DFT results

With r2SCAN, we obtain for SrCa3O4 [Pm-3m] an electronic dielectric constant of 3.53, an ε_ionic of 14.7, an index of refraction (n) of 1.88, an optical birefringence of 0.000, a normal-incidence reflectance below the band gap of 0.093 and an αe of 12.9 Å³ per formula unit.
With HSE06, we obtain for PbCo2(HPO4)(PO4)(OH)·H2O [P21/m] an electronic dielectric constant of 3.19, an index of refraction (n) of 1.78, an optical birefringence of 0.043, a normal-incidence reflectance below the band gap of 0.079 and an αe of 19.3 Å³ per formula unit.
With HSE06, we obtain for SrAl2Te4 [P4/nbm] an electronic dielectric constant of 6.51, an index of refraction (n) of 2.55, an optical birefringence of 0.263, a normal-incidence reflectance below the band gap of 0.191 and an αe of 35.7 Å³ per formula unit.
Calculations on cubic CsFeO2 with HSE06 yield an electronic dielectric constant of 3.72, an index of refraction (n) of 1.93, an optical birefringence of 0.000, a normal-incidence reflectance below the band gap of 0.100 and an αe of 8.83 Å³ per formula unit.
Calculations on Ca3Fe2(SeO3)6 [R-3c] with r2SCAN+U and HSE06 yield an electronic dielectric constant of 3.41, an ε_ionic of 5.67, an index of refraction (n) of 1.85, an optical birefringence of 0.091, a normal-incidence reflectance below the band gap of 0.088 and an αe of 43.9 Å³ per formula unit.
Calculations on BaZnO2 [Cmcm] with r2SCAN yield an electronic dielectric constant of 4.13, an ε_ionic of 13.0, an index of refraction (n) of 2.03, an optical birefringence of 0.086, a normal-incidence reflectance below the band gap of 0.116 and an αe of 7.55 Å³ per formula unit.
With r2SCAN, we obtain for tetragonal Sr2MgMoO6 an electronic dielectric constant of 4.42, an ε_ionic of 19.0, an index of refraction (n) of 2.10, an optical birefringence of 0.007, a normal-incidence reflectance below the band gap of 0.126 and an αe of 15.6 Å³ per formula unit.
Calculations on BaSc2(P2O7)2 [P-1] with r2SCAN yield an electronic dielectric constant of 2.68, an ε_ionic of 5.60, an index of refraction (n) of 1.64, an optical birefringence of 0.028, a normal-incidence reflectance below the band gap of 0.058 and an αe of 26.0 Å³ per formula unit.
Calculations on SrScO(AsO4) [C2/c] with r2SCAN yield an electronic dielectric constant of 3.40, an ε_ionic of 10.3, an index of refraction (n) of 1.85, an optical birefringence of 0.141, a normal-incidence reflectance below the band gap of 0.088 and an αe of 11.7 Å³ per formula unit.
Calculations on BaSiS3 [C2/c] with HSE06 yield an electronic dielectric constant of 3.89, an index of refraction (n) of 1.97, an optical birefringence of 0.099, a normal-incidence reflectance below the band gap of 0.107 and an αe of 17.1 Å³ per formula unit.
Calculations on CdSnP2 chalcopyrite with r2SCAN and r2SCAN+rVV10 yield an electronic dielectric constant of 10.6, an ε_ionic of 2.68, an index of refraction (n) of 3.26, an optical birefringence of 0.045, a normal-incidence reflectance below the band gap of 0.281 and an αe of 18.4 Å³ per formula unit. Measurements on it find an electronic permittivity of 10 (chalcopyrite) and a refractive index of 3.1 (chalcopyrite, at 1600 nm).
Calculations on C5H8LiNO4 [P1] with r2SCAN and r2SCAN+rVV10 yield an electronic dielectric constant of 2.54, an ε_ionic of 1.83, an index of refraction (n) of 1.59, an optical birefringence of 0.094, a normal-incidence reflectance below the band gap of 0.052 and an αe of 12.4 Å³ per formula unit.
With r2SCAN, we obtain for Bi2ZnO4 [C2/m] an electronic dielectric constant of 5.33, an index of refraction (n) of 2.31, an optical birefringence of 0.286, a normal-incidence reflectance below the band gap of 0.156, an αe of 14.9 Å³ per formula unit and a max. polar LO freq. of 588 cm-1.
With r2SCAN+U and HSE06, we obtain for quadruple perovskite GdCu3Fe4O12 an electronic dielectric constant of 7.74, an ε_ionic of 17.0, an index of refraction (n) of 2.78, an optical birefringence of 0.000, a normal-incidence reflectance below the band gap of 0.222 and an αe of 33.2 Å³ per formula unit.
With r2SCAN, we obtain for InMoO4F [C2/m] an electronic dielectric constant of 2.91, an ε_ionic of 3.08, an index of refraction (n) of 1.71, an optical birefringence of 0.078, a normal-incidence reflectance below the band gap of 0.068 and an αe of 11.1 Å³ per formula unit.
With r2SCAN and HSE06, we obtain for IrTa(PO4)3 [P1] an electronic dielectric constant of 3.39, an ε_ionic of 6.41, an index of refraction (n) of 1.84, an optical birefringence of 0.047, a normal-incidence reflectance below the band gap of 0.087 and an αe of 24.1 Å³ per formula unit.
Calculations on Zn2MnTa2O8 [C2/c] with r2SCAN+U and HSE06 yield an electronic dielectric constant of 4.19, an ε_ionic of 13.5, an index of refraction (n) of 2.05, an optical birefringence of 0.063, a normal-incidence reflectance below the band gap of 0.118 and an αe of 18.4 Å³ per formula unit.
Calculations on RbInTe2 [I4/mcm] with HSE06 yield an electronic dielectric constant of 6.29, an index of refraction (n) of 2.51, an optical birefringence of 0.411, a normal-incidence reflectance below the band gap of 0.185 and an αe of 21.9 Å³ per formula unit.
Calculations on HgBeTe2 [P-4m2] with r2SCAN and r2SCAN+rVV10 yield an electronic dielectric constant of 9.57, an ε_ionic of 5.61, an index of refraction (n) of 3.09, an optical birefringence of 0.061, a normal-incidence reflectance below the band gap of 0.262 and an αe of 19.8 Å³ per formula unit.
Calculations on ZnAu2O4 [I41/amd] with HSE06 yield an electronic dielectric constant of 4.78, an index of refraction (n) of 2.19, an optical birefringence of 0.532, a normal-incidence reflectance below the band gap of 0.138 and an αe of 13.2 Å³ per formula unit.
Calculations on paraelectric LiNbO3 [R-3c] with HSE06 yield an electronic dielectric constant of 5.22, an index of refraction (n) of 2.28, an optical birefringence of 0.095, a normal-incidence reflectance below the band gap of 0.153 and an αe of 7.41 Å³ per formula unit. Experiment gives LiNbO3 (R3c) an electronic permittivity of 4.5 (single crystal, at 1060 nm, square of refractive index at 1.06 um), a refractive index of 2.286 (single crystal, n0) and a size of the birefringence of 0.09 (single crystal, at 589 nm).
Calculations on alpha-CrF4 with r2SCAN+U+rVV10 and HSE06 yield an electronic dielectric constant of 2.58, an ε_ionic of 2.19, an index of refraction (n) of 1.61, an optical birefringence of 0.008, a normal-incidence reflectance below the band gap of 0.054 and an αe of 4.90 Å³ per formula unit.
Calculations on NiSn3(PO4)4 [Pm] with r2SCAN+U and HSE06 (remark: has imaginary modes) yield an electronic dielectric constant of 3.19, an index of refraction (n) of 1.78, an optical birefringence of 0.045, a normal-incidence reflectance below the band gap of 0.079, an αe of 30.3 Å³ per formula unit and a max. polar LO freq. of 1280 cm-1.
Calculations on SrCaPb [Pnma] with r2SCAN yield an electronic dielectric constant of 14.6, an ε_ionic of 9.50, an index of refraction (n) of 3.82, an optical birefringence of 0.120, a normal-incidence reflectance below the band gap of 0.342 and an αe of 21.0 Å³ per formula unit.